DFT results

Crystal & Space group & Theory & Result \\
\hline
SrGa$_{2}$Te$_{4}$ & Cccm, no. 66 & r²SCAN+rVV10 & shear modulus 17.9 GPa; Young's modulus 44.3 GPa; Poisson ratio 0.24; density 5.33 g/cm³; hydrostatic bulk modulus 27.9 GPa; universal anisotropy index 0.43 \\
SrMnNpO$_{5}$ & P$\bar{1}$, no. 2 & r²SCAN+U & electron mass (along c) 1.3 m_e; electron mass (at 17° from the normal to the ac plane) 4.7 m_e; electron mass (at 7° from the normal to the bc plane) 27 m_e \\